Computed values

PBEsol gives gadolinium nickelate (GdNiO3) (R-3c) an average DOS within approximately ±0.2 eV of the Fermi level of 0.371 states/eV per atom, a spin polarisation in the vicinity of the Fermi level of -16.84 %, a maximum spin magnetic moment on a single atom of 6.784 μB, a G_H of 70.46 GPa, a VRH-averaged elastic modulus E of 189.4 GPa and a C11 of 305.8 GPa.

PBEsol predicts that In2SbAlAs4 (R3m) has a heat of formation of 0.0 eV per atom.

HSE06+BSE gives BaB2SiS6 (P1) a BSE refractive index at 589 nm of 2.585.

HSE03 predicts that MgInAlSe3S (P1) has a computed energy gap of 2.7 eV.

r2SCAN+rVV10 gives Ni6AlSi (P4/mmm) a computed energy gap of 0.0 eV.

HSE06 predicts that BaAl2GaSi (I4mm) has a bulk modulus K of 59 GPa.

PBEsol predicts that ordered Sc0.5Al0.5N (R3m) (+1% biaxial strain in the (0001) plane) has a lowest Γ-point phonon frequency excluding acoustic modes (imaginary reported as negative) of 167.3 1/cm, a mean κ_lat (T = 300 K) of 69.01 W/(m·K), a 300 K lattice thermal conductivity (LTC) transverse to the c axis of 79.87 W/(m·K), a c-axis component of the lattice thermal conductivity tensor at 300 K of 47.30 W/(m·K) and an isotopically pure lattice thermal conductivity κ_pure at 300 K, averaged over x, y and z of 69.06 W/(m·K).

PBEsol gives Hf3MoC4 (Cmmm) a V/N of 12 A^3/atom.

HSE06 predicts that Cd4SSe2Te (P2/m) has a computed energy gap of 0.0 eV.

Hartree-Fock+SOC predicts that Ge3N2O3 (Cmcm) (remark: doubtful: it relaxed to a cell whose proportions differ from the given one's by over 8%) has a G_H of 121.5 GPa, a VRH-averaged elastic modulus E of 309.6 GPa, a Poisson's ratio from the Hill-averaged bulk and shear moduli of 0.275, an isotropic aggregate V_P of 8.233 km/s and a polycrystalline transverse sound velocity of 4.589 km/s.

SevenNet-l3i5 (machine-learned potential) predicts that MoTi5C4Si2 (P3m1) has a lowest Γ-point phonon frequency excluding acoustic modes (imaginary reported as negative) of 68.08 1/cm.

PBEsol gives HfSiS4 (I41/amd) a total (electronic + ionic) dielectric constant of 15.

PBEsol predicts that Al3AsSb2 (I-4m2) has a bulk modulus K of 59 GPa.

HSE06 gives CuInC4N4 (P-43m) a computed lowest direct bandgap of 4.740 eV.

PBEsol gives HfTa3In8 (I4/mmm) (remark: doubtful) an E_mix (ref. HfIn2 and TaIn2, both P4/mmm) of -2.380 meV atom⁻¹.

r2SCAN predicts that ScPt2Al3 (P6/mmm) (on the lattice of YPt2Al3) has a lowest Γ-point phonon frequency excluding acoustic modes (imaginary reported as negative) of 66.19 1/cm.

PBEsol predicts that RbTcF6 (Fm-3m) has a Poisson's ratio from the Hill-averaged bulk and shear moduli of 0.348.

HSE06 gives Na3Li2InO4 (C2) a heat of formation of -1.4 eV per atom.

OFR2 gives wurtzite cadmium sulfide (P6_3mc) (-1.5% uniaxial strain along [1-100]) a computed lowest direct bandgap of 1.223 eV. As measured, unstrained CdS (hexagonal, P63mc) has a band gap of 2.42 eV.

PET-OMat-S (machine-learned potential) gives K2MoCl4Br2 (I4/mmm) a lowest Γ-point phonon frequency excluding acoustic modes (imaginary reported as negative) of -40.63 1/cm.

GAM gives Ca2SiTe4 (I-42m) (remark: doubtful: the cell is unstable against strain in DFT) a G_H of 3.04 GPa, a VRH-averaged elastic modulus E of 8.55 GPa, a C11 of 24.80 GPa, a C12 of 13.35 GPa, a C13 of 12.99 GPa and a C33 of 14.94 GPa.

r2SCAN gives MgZn3Se2Te2 (C2) a computed energy gap of 2.0 eV.

r2SCAN gives CsLuSeTe (R3m) a lowest Γ-point phonon frequency excluding acoustic modes (imaginary reported as negative) of 48.63 1/cm, a mean κ_lat (T = 300 K) of 1.792 W/(m·K), a 300 K lattice thermal conductivity (LTC) transverse to the c axis of 2.143 W/(m·K), a c-axis component of the lattice thermal conductivity tensor at 300 K of 1.091 W/(m·K) and an isotopically pure lattice thermal conductivity κ_pure at 300 K, averaged over x, y and z of 1.804 W/(m·K).

optB88-vdW gives Ba4SbSe2Br (I4/mmm) (remark: doubtful) an electron band mass of 0.36 mₑ.